- Mg₆SiO₈ [Fm3̄m]: r²SCANh static dielectric constant 8.1